Computed values

Compound  Space group  Theory  Density [g/cm3]
Fe4Pt5  I4/mmm  DFT (r2SCAN)  15.6